PBE gives ZrMo3Fe3Si6 (Cmm2) (remark: not the ground state) a lattice constant a of 5.107 Å, a lattice constant b of 9.038 Å, a lattice constant c of 8.128 Å, a density of 6.330 g/cm³, a mean distance to the nearest neighbour of 2.512 Å and a shortest distance from Fe to its first shell of neighbours of 2.466 Å.